| compound | case | theory | remark | d_Mo-O (new bond, product state) [angstrom] | d_F-Si (new bond, product state) [angstrom] |
|---|---|---|---|---|---|
| methylated amorphous SiO2 with 2.8 Si-CH3/nm² and 1.4 OH/nm² (model of SiOCH) | reaction MoF6 → MoF5* + F* (opening one of the surface's Si-O bonds), 1.45 nm² cell | r2SCAN+rVV10 | one patch of a glass that a learned potential made; the slab may have a lower form | 1.85 | 1.59 |